Calculated properties

LDA predicts that Ba2Mg4BiAs3 (Cm) has a calculated bandgap of 0.57 eV. When CaS (Fm-3m) at ambient pressure is measured, the band gap is 4.4 eV. GW (G₀W₀@PBE) predicts that rocksalt calcium sulphide (Fm-3m, No. 225) (under 2 GPa) has a calculated bandgap of 3.93 eV.